Simulation summary

| crystal | space group | system | theory | result | expt. |
|---|---|---|---|---|---|
| intermetallic RhSn4 (001) surface | I41/acd, no. 142 | - | r²SCAN | surface energy 0.6 J/m2 | - |
| AsSe2 | C2 | - | HSE | calculated least direct gap 1.87 eV | - |
| scandium vanadate | P-1, no. 2 | - | r²SCAN | density 3.13 g/cm³; energy above competing phases 22 meV/atom; cohesive energy 6.46 eV/atom | ScVO4 (I41/amd): density 3600 kg/m³ |
| TiGd3O5N (110) surface | Cmc21, no. 36 | - | r²SCAN | surface energy 1.1 J/m2 | - |
| CsC6O3NH4 | P21/c | (001) surface | r²SCAN | ionization potential 5.4 eV | - |
| intermetallic ZrGa4 | P4/mmm, no. 123 | treated as non-magnetic | r²SCAN | formation energy -0.4 eV/atom | - |
| strontium sulfate | Cmcm, no. 63 | - | HSE | least vertical distance from the electrons' band to the next, near its edge, in HSE06, up to 5 eV 2.07 eV | - |
| manganese tin oxide (Mn2SnO6) | P-31m, no. 162 | (10-11)-oriented surface | r²SCAN | ionization potential 6.9 eV | - |